DFT results

product complex of the gas-phase silylation Ir(C2H4)2Cp + SiH4 → Ir(C2H4)2(SiH3) + CpH, spin-zero state / ωB97X-D3(BJ) / r(H–C) for the bond made in the reaction: 1.10 Å / Mayer bond order of the H–C bond formed in the reaction: 0.95
reactant adduct in the vapor-phase protolysis step Zn(C2H5)2 + N2H4 → Zn(NH2NH)(C2H5) + C2H6, spin-zero state / ωB97X-D3(BJ) / r(H–C) for the bond made in the reaction: 2.63 Å / Mayer bond order of the H–C bond formed in the reaction: 0.02
the product complex of the gas-phase silylation Rh(CH2CHCH2)3 + SiH4 → Rh(CH2CHCH2)2(SiH3) + CH3CHCH2, singlet / ωB97X-D3(BJ) / r(H–C) for the bond made in the reaction: 1.10 Å / Mayer bond order of the H–C bond formed in the reaction: 0.96
intermediate of the gas-phase silylation RuCp2 + SiH4 → Ru(SiH3)Cp + CpH, singlet state, reacting bonds present: old Ru–C and new Ru–Si only / ωB97X-D3(BJ) / r(H–C) for the bond made in the reaction: 2.46 Å / Mayer bond order of the H–C bond formed in the reaction: 0.00